Computed values

PdZr3Hf3Sb2 [P-62m, No. 189] was studied in LDA+SOC, where its density of states N(E) averaged over approximately EF ± 0.2 eV equals 0.699 states/eV per atom. Within LDA, NiPd2CoFe4 [I4/mmm, No. 139] ((001) plane strained biaxially by +2.4%, remaining dimensions unchanged) is found to have a density of states N(E) averaged over approximately EF ± 0.2 eV of 0.837 states/eV per atom, a DOS spin polarization near EF of -53.94 %, a maximum local spin moment of 2.732 Bohr magnetons, an E_MCA (positive: easy axis, negative: easy plane) of 0.001 meV per atom, a uniaxial magnetocrystalline anisotropy constant Ku (positive for easy axis) of 0.008 MJ/m³ and a M_orb for the most magnetic atomic species of 0.068 Bohr magnetons. Within HSE06, PtBaSi3 [I4mm, No. 107] is found to have a density of states N(E) averaged over approximately EF ± 0.2 eV of 0.286 states/eV per atom. Within rev-vdW-DF2, TlGaSTe [P3m1] is found to have a density of states N(E) averaged over approximately EF ± 0.2 eV of 0.138 states/eV per atom. Within PBEsol, CuNi2Zr [I4/mmm, No. 139] is found to have a density of states N(E) averaged over approximately EF ± 0.2 eV of 0.410 states/eV per atom and a mean magnitude of the group velocity on the Fermi surface of 4.455 10⁵ m/s. Within SCAN, V4C2SnGe [P-6m2, No. 187] (remark: doubtful: the average over energy may be far from the value at the Fermi level itself, and can even change the other way) is found to have a density of states N(E) averaged over approximately EF ± 0.2 eV of 0.664 states/eV per atom. Within r²SCAN, CoLaH5 [Immm, No. 71] (at a pressure of 4 GPa) is found to have a density of states N(E) averaged over approximately EF ± 0.2 eV of 0.099 states/eV per atom. Within PBEsol+SOC, VMnAl2 [P4/mmm] (-1.5% biaxial strain in the (001) plane) is found to have a density of states N(E) averaged over approximately EF ± 0.2 eV of 0.707 states/eV per atom, a maximum local spin moment of 2.372 Bohr magnetons and a maximum absolute local orbital moment of 0.021 Bohr magnetons. Within HSE06, MnCoY [Pmma, No. 51] is found to have a density of states N(E) averaged over approximately EF ± 0.2 eV of 0.416 states/eV per atom, a shear modulus (VRH average) of 47.75 GPa, a modulus of elasticity (Hill average) of 127.3 GPa, an isotropic Poisson ratio (VRH) of 0.333, a polycrystalline longitudinal sound velocity of 5.402 km/s and a polycrystalline transverse sound velocity of 2.701 km/s. Within HSE06, Ti2Hf4SiGe3 [Amm2, No. 38] (+1.2% uniaxial strain parallel to [100]) is found to have a density of states N(E) averaged over approximately EF ± 0.2 eV of 0.565 states/eV per atom, a ΔE vs. the undeformed cell of 1.574 meV per atom and an applied uniaxial stress (σ > 0 for tension) of 2.256 GPa. Within PBEsol, BiNiPbF [P4/nmm, No. 129] (+1.5% strain along [001], no Poisson relaxation) (remark: doubtful: the k-mesh, or the interpolation on it, may be too coarse) is found to have a density of states N(E) averaged over approximately EF ± 0.2 eV of 0.629 states/eV per atom. Within v2-sregTM, MoRu6 [C2/m] (-2.4% biaxial strain in the (001) plane) is found to have a density of states N(E) averaged over approximately EF ± 0.2 eV of 1.023 states/eV per atom. AlBPSb [Pm] (-2% biaxial strain in the (001) plane) was studied in PBEsol (remark: doubtful: the k-mesh, or the interpolation on it, may be too coarse), where its density of states N(E) averaged over approximately EF ± 0.2 eV equals 0.203 states/eV per atom. Within rev-vdW-DF2, Nb2PdSe6 [C2/m, No. 12] (ε_biax = -1.5% in the (100) plane) is found to have a density of states N(E) averaged over approximately EF ± 0.2 eV of 0.526 states/eV per atom, a ΔE vs. the undeformed cell of 2.311 meV per atom and a mean in-plane normal stress in the tension-positive convention of -1.093 GPa. TlCrF6 [R-3, No. 148] was studied in PBEsol, where its density of states N(E) averaged over approximately EF ± 0.2 eV equals 0.841 states/eV per atom, its DOS spin polarization near EF equals 100 %, its C11 equals 11.77 GPa, its C12 equals 6.13 GPa, its C13 equals 4.07 GPa and its C33 equals 16.34 GPa. Within revTPSS, AgIr [Pm-3m, No. 221] is found to have a density of states N(E) averaged over approximately EF ± 0.2 eV of 1.773 states/eV per atom and a mean magnitude of the group velocity on the Fermi surface of 3.306 10⁵ m/s. Hf2CAs [P6_3/mmc, No. 194] (ε_biax = -1% in the (0001) plane) was studied in SCAN, where its density of states N(E) averaged over approximately EF ± 0.2 eV equals 0.476 states/eV per atom. Cr2PtPdNi2 [P4/mmm] was studied in SCAN (remark: not the ground state; doubtful), where its density of states N(E) averaged over approximately EF ± 0.2 eV equals 0.990 states/eV per atom. Ag5Si3 [C2/m, No. 12] was studied in HSE06, where its density of states N(E) averaged over approximately EF ± 0.2 eV equals 0.265 states/eV per atom. Within TM, GaNiIrFe [F-43m, No. 216] is found to have a density of states N(E) averaged over approximately EF ± 0.2 eV of 0.948 states/eV per atom, a mean magnitude of the group velocity on the Fermi surface of 2.315 10⁵ m/s, a DOS spin polarization near EF of -60.21 % and a maximum local spin moment of 2.951 Bohr magnetons. VTiZrN3 [P3m1, No. 156] (ε_biax = -3% in the (11-20) plane) was studied in PBEsol, where its density of states N(E) averaged over approximately EF ± 0.2 eV equals 0.510 states/eV per atom, its ΔE vs. the undeformed cell equals 33.04 meV per atom and its mean in-plane normal stress in the tension-positive convention equals -18.19 GPa. Within PBEsol, BeSnPBi [Cc] is found to have a density of states N(E) averaged over approximately EF ± 0.2 eV of 0.049 states/eV per atom, a shear modulus (VRH average) of 34.12 GPa, a modulus of elasticity (Hill average) of 85.73 GPa, an isotropic Poisson ratio (VRH) of 0.256, a polycrystalline longitudinal sound velocity of 4.064 km/s and a polycrystalline transverse sound velocity of 2.326 km/s. VNiF6 [R-3, No. 148] was studied in r²SCAN (remark: not the ground state), where its density of states N(E) averaged over approximately EF ± 0.2 eV equals 0.632 states/eV per atom, its DOS spin polarization near EF equals 100 % and its maximum local spin moment equals 1.745 Bohr magnetons. GaMn4C2As [P-6m2, No. 187] (at a pressure of 4.5 GPa) was studied in r²SCAN, where its density of states N(E) averaged over approximately EF ± 0.2 eV equals 0.423 states/eV per atom, its DOS spin polarization near EF equals -27.66 % and its maximum local spin moment equals 2.494 Bohr magnetons. Within r²SCAN, V2W5 [C2/m] is found to have a density of states N(E) averaged over approximately EF ± 0.2 eV of 0.418 states/eV per atom. Within r²SCAN, Ni5Pt3 [I-4m2, No. 119] (with the lattice vectors of Pt3Pd5) is found to have a density of states N(E) averaged over approximately EF ± 0.2 eV of 1.332 states/eV per atom, a DOS spin polarization near EF of -81.38 % and a maximum local spin moment of 1.011 Bohr magnetons. Within PBEsol, RuNi [Pm-3m, No. 221] is found to have a density of states N(E) averaged over approximately EF ± 0.2 eV of 1.170 states/eV per atom and a mean magnitude of the group velocity on the Fermi surface of 4.087 10⁵ m/s. alpha-Pt3Nb (ε_biax = -1% in the (100) plane) was studied in TM, where its density of states N(E) averaged over approximately EF ± 0.2 eV equals 0.600 states/eV per atom. Pt5Pd [P4/mmm] was studied in r²SCAN+SOC, where its density of states N(E) averaged over approximately EF ± 0.2 eV equals 1.610 states/eV per atom. Hf2Cu2GeSiSb2 [P-4m2] was studied in LDA, where its density of states N(E) averaged over approximately EF ± 0.2 eV equals 0.211 states/eV per atom. Ga2TeS [P4/mmm, No. 123] (with the lattice vectors of Al2TeS) was studied in LDA, where its density of states N(E) averaged over approximately EF ± 0.2 eV equals 0.345 states/eV per atom and its mean magnitude of the group velocity on the Fermi surface equals 8.734 10⁵ m/s. VO2 [Fm-3m, No. 225] was studied in r²SCAN, where its density of states N(E) averaged over approximately EF ± 0.2 eV equals 0.636 states/eV per atom, its mean magnitude of the group velocity on the Fermi surface equals 1.473 10⁵ m/s, its DOS spin polarization near EF equals 100 %, its shear modulus (VRH average) equals 96.08 GPa, its modulus of elasticity (Hill average) equals 258.1 GPa and its C11 equals 502.0 GPa.